Computed values

EtCOOH adsorbed on Si(100)-(2×1), with one OH and one H on each dimer, and every OH on the same side of the row, coverage 0.85 per nm², intact | r2SCAN+rVV10 (remark: at best metastable, as a reacted form is lower in r2SCAN+rVV10) | adsorbate net charge from Bader analysis -0.02 e | VL shift upon adsorption -0.14 eV
gas-phase reaction WO2Br2 → WOBr2 + O | r2SCAN-D4//PBE0-D3(BJ) (remark: not checked against measurements; a ground state's spin is unsure) | enthalpy of reaction at 298 K 698.7 kJ/mol
OH-terminated α-cristobalite SiO2(101) (single silanols, 4.9 nm⁻²), ordered monolayer of the silanetriol C6H8O3Si (O-H* + R-Si(OH)3 → O-Si(OH)2R* + H2O, R = phenyl), 4.9 molecules per nm², 2 per cell | rev-vdW-DF2 (remark: this kind of calculation missed its lab check; such changes were mostly too negative; the silanes aren't cross-linked; includes a rearrangement of the surface) | ΔWF upon coating (vacuum-level offset, band bending not included) -0.57 eV
polar orthorhombic (Pca21) ZrO2 with Mo on 6.25% of the cation sites and compensating vacancies on 3.12% of the cation sites, stress-free, one quasi-random Zr29Mo2O64 cell, uniform polarization reversal with oxygen crossing the cation planes, through Pbcm | HSE06 on r2SCAN+rVV10 geometries (remark: not checked against measurements) | ferroelectric switching barrier 155.2 meV per formula unit
NH2/NH-terminated β-Si3N4(0001) (6.0 NH2/nm², 6.0 NH/nm²), etch step (*N)2(*NH)Zr(NH2) + HF(g) → (*N)2(*NH)ZrF + NH3(g) (HF replacing NH2; Zr in place of the reacting Si atom; the site also has a dative bond to *NH), 1.50 nm² cell | r2SCAN+rVV10 (remark: the saddle covers only a later part of the step; the saddle may be that of another motion) | zero-point correction to the activation barrier (from the start of the path) -0.03 eV | zero-point correction to the barrier measured from the separated reactants 0.15 eV
bare Mo(110) slab, surface Mo atom (bonded to H and 10 Mo, and to Si of the adsorbate; 0.1 Å above the adsorbate-free surface's top heavy atom; one of 3 alike) beside the adsorbed product of the step SiH3* → SiH2* + H* (earlier: SiH4 dissociates at its bond to H), coverage 0.89 per nm² | RPBE ΔSCF on r2SCAN+rVV10 geometries (remark: its lab check passed, but had no case like this; the product may have lower forms) | Mo 3d5/2 core-level binding energy (CLBE, Fermi-level reference, aligned to one measured peak) 227.70 eV | Mo 3d5/2 BE shift from the substrate signal -0.19 eV
gaseous SiF2(NH3), name: amminedifluorosilicon | PBE0-D3(BJ)//ωB97X-D3(BJ) (remark: not checked against measurements; the ion is at best metastable; a dipole-bound anion wouldn't show in this basis) | EA (adiabatic, anion made up of loosely associated fragments) -0.01 eV
the reaction RuCl4(g) + 2/3 B2H6(g) → Ru(s) + 4/3 BCl3(g) + 2 H2(g) | ωB97M-V with measured sublimation enthalpies (remark: this method missed its lab check) | reaction enthalpy at 298 K -4.90 eV